r²SCAN+rVV10 gives the reaction Ti-O + H2O → Ti-OH + H-O of one molecule with one Ti-O bond in amorphous phase of TiO2 (at one typical 1.77 Å bond of the attacked TiO6 unit, leaving O shared by 2 Ti with a bond angle of 155°, transition-state values) (remark: a learned potential made the glass; other bonds change too; the attacked bond doesn't fully break) a separation between the Ti under attack and the departing O of 1.94 Å, a distance between the attacked Ti and the O of the molecule of 2.21 Å, a separation between the incoming molecule's O and the transferred H of 1.59 Å and an O(leaving)–H(transferred) distance of 1.01 Å.